1. Sc4GeAs2Se in P2/m: DFT (PBEsol) formation energy -1.36 eV per atom
2. BaLaAu4 in I-4m2: r²SCAN+SOC (remark: doubtful: it includes the strain energy of another functional's geometry) formation energy -0.78 eV per atom
3. LuSc5Se4S4 in P-1: r2SCAN meta-GGA formation energy -2.12 eV per atom
4. HgIn4As4Se in R3m: DFT (PBEsol) formation energy -0.20 eV per atom
5. La2CuSn6 in Amm2: HSE06 hybrid DFT (remark: doubtful: it includes the strain energy of another functional's geometry) formation energy -0.55 eV per atom
6. SrSnO3 in R-3c: MS-B86bl formation energy -2.13 eV per atom
7. MgCrF6 in P312: DFT (PBEsol) formation energy -2.84 eV per atom
8. Ca2Sn2SeS3 in I4/mmm: r2SCAN meta-GGA formation energy -1.41 eV per atom
9. La4CSe3 in P2/c: r2SCAN meta-GGA formation energy -1.79 eV per atom
10. monoclinic Ba2BiSbO6: rSCAN (remark: doubtful: it includes the strain energy of another functional's geometry) formation energy -2.30 eV per atom
11. Ta6NbWC4N4 in Fmm2: HSE06 hybrid DFT (remark: doubtful: it includes the strain energy of another functional's geometry) formation energy -0.75 eV per atom
12. Cs2NbI6 in Fm-3m: DFT-LDA formation energy -1.35 eV per atom
13. Mg6Ga2N in Fm-3m: rev-vdW-DF2 (remark: doubtful: it includes the strain energy of another functional's geometry) formation energy -0.23 eV per atom
14. RbK2V3Cl18 in Imm2: SevenNet-0 (machine-learned potential) formation energy -1.36 eV per atom
15. Sn2Ge2Si9C in Cm: BEEF-vdW (remark: doubtful: it includes the strain energy of another functional's geometry) formation energy 0.21 eV per atom
16. SrMgAl4 in P6/mmm: r2SCAN meta-GGA formation energy -0.16 eV per atom
17. HfTiZr2Ni2Si6 in Cm: r2SCAN meta-GGA formation energy -0.44 eV per atom
18. Os2SiGe in P21: WC (remark: doubtful: it includes the strain energy of another functional's geometry) formation energy -0.14 eV per atom
19. Hf2NiC in Cmcm: DFT (PBEsol) formation energy -0.72 eV per atom
20. Nb2CSe2 in P-3m1: vdW-DF-C09 formation energy -0.90 eV per atom
21. Hf2IrAl3 in P63/mmc: PET-OMat-S (machine-learned potential) formation energy -0.73 eV per atom
22. CdHg2Se3 in Cc: PET-OMAD-S (machine-learned potential) formation energy -0.32 eV per atom
23. LiCuAl2Se4 in I-42m: DFT (PBEsol) formation energy -0.81 eV per atom
24. Cu4Cd2Si2Te5S3 in P1: DFT (PBEsol) formation energy -0.23 eV per atom